Crystal & Symmetry & Case & Method & Remark & Result \\
\hline
intermetallic RuAu & #129 & - & r2SCAN & - & elastic stiffness constant C$_{13}$ 149.9 GPa; elastic stiffness constant C$_{33}$ 243.2 GPa; elastic stiffness constant C$_{44}$ 48.48 GPa; VRH Poisson's ratio 0.348; speed of sound (longitudinal, polycrystalline) 4.274 km s⁻¹; transverse elastic wave velocity in the polycrystal 2.066 km s⁻¹ \\
intermetallic NbTaW$_{2}$Mo$_{4}$ & #123 & - & PBEsol & without LO-TO splitting & highest Γ-point phonon frequency 260 cm⁻¹ \\
Pb$_{3}$MgSe$_{2}$Te$_{2}$ & #160 & +1% (10$\bar{1}$0) biaxial strain & SevenNet-0 (machine-learned potential) & - & lowest optical-branch frequency at the BZ center (negative for an imaginary mode) 31.09 cm⁻¹ \\
CaCu$_{2}$GaSi (calcium copper gallium silicide) & #107 & constrained to the CaRh$_{2}$GaSi lattice & r2SCAN & - & average nearest-neighbor distance 2.557 Å; mean distance between the copper site and the 4 closest atoms 2.428 Å \\